Calculated properties

formula	functional	remark	result
YRh5 on ZnO(000-1)	r2SCAN meta-GGA	-	specific interface energy γ_i -0.25 J/m^2
orthorhombic MoO3(100) with a monoclinic ZrS3(001) overlayer	r²SCAN+rVV10	-	interface separation energy 0.23 J/m^2; shortest interfacial contact distance 3.16 angstrom; interface dipole potential step ΔV -0.36 eV
tetragonal SrTiN2(001) covered by defect chalcopyrite ZnIn2Se4(001)	r²SCAN+rVV10 with HSE06 band edges	-	valence-band offset (ZnIn2Se4 minus SrTiN2) -0.75 eV; conduction-band offset (ZnIn2Se4 minus SrTiN2) -0.85 eV
amorphous B0.9Hf0.1O0.94N0.4 on 4H-SiC	r2SCAN meta-GGA	a learned potential made the glass	ρ (insulator) 2.717 g/cm³; electronic contribution to the insulator's dielectric constant 2.616
crystalline HfScN2 on an a-HfO2 substrate, interfacial oxygen 4.5 nm⁻²	r2SCAN meta-GGA	a learned potential made the glass; this method failed its lab check	effective work function of the metal on the dielectric 4.313 eV
tetragonal SnO(001) with a rock-salt TbAs(100) overlayer	r²SCAN+rVV10	this method failed a lab check: work of separation	interface separation energy 0.40 J/m^2
ZnS1−xTex (x = 0.75)/Hg0.125Cd0.875S0.9375Te0.0625 heterostructure on a (001) InP substrate	HSE06 + SOC	-	conduction-band offset (Hg0.125Cd0.875S0.9375Te0.0625 minus ZnS0.25Te0.75) -1.167 eV; valence-band offset (ZnS0.25Te0.75 minus Hg0.125Cd0.875S0.9375Te0.0625) 0.921 eV; calculated bandgap of ZnS0.25Te0.75 1.821 eV; calculated bandgap of Hg0.125Cd0.875S0.9375Te0.0625 1.574 eV
Rh(111)–KBr(110) interface	r²SCAN+rVV10	-	equilibrium interfacial distance d_0 2.71 angstrom
TaIr3 on 4H-SiC(000-1)	r²SCAN with HSE06 band edges	this method failed its lab check	Schottky barrier to the conduction band 0.67 eV; Schottky barrier to the valence band 2.46 eV
V2Ga5 contact to 6H-SiC(000-1)	r²SCAN with HSE06 band edges	this method failed its lab check	Schottky barrier to the conduction band 1.66 eV; Schottky barrier to the valence band 1.25 eV
Mg(0001)–Mg-terminated KMgF3(001) interface	r²SCAN+rVV10 with HSE06 band edges	-	Schottky barrier to the conduction band 3.21 eV
γ-Bi2MoO6(110) with a β′-TaRu(101) overlayer	r²SCAN+rVV10	-	shortest interfacial contact distance 1.86 angstrom; interface dipole potential step ΔV 0.57 eV